DFT results

compound	space group	functional	result
Ca3In4Ge2	P-62m	DFT-r2SCAN	average interband contribution to Im(ε) in the 800–2500 nm range 27
Cu3V2O9(O2)	C2/m	DFT-r2SCAN	electron effective mass along b 0.99 m_0; electron effective mass along a 3.3 m_0
HfZrSnC	P6_3mc	DFT-r2SCAN	occupied Sn 5p band centre relative to EF -3.20 eV; C 2p PDOS per atom integrated over occupied states 3.3; occupied C 2p band centre relative to EF -3.71 eV
Zr3RuZn2	P4/mmm	DFT-r2SCAN	incompressibility 135 GPa
GdCuO3	Pnma	DFT-r2SCAN	incompressibility 132 GPa
Sc4AgAu5	P4/mmm	DFT-r2SCAN	lightness in the CIE L*a*b* color space 72; color coordinate a* 2; yellowness (b*) 12; CIELAB chroma C* 12
MnFe4	I4/m	DFT-r2SCAN	lightness in the CIE L*a*b* color space 76; color coordinate a* 0.00; yellowness (b*) 3; CIELAB chroma C* 3
ScHf2Ru3	P4/mmm	DFT-r2SCAN	absorption cross section per unit volume of a small sphere in water from 400 to 700 nm 11 μm²/μm³; absorption cross section per unit volume of a small sphere in water from 700 to 1350 nm 6.2 μm²/μm³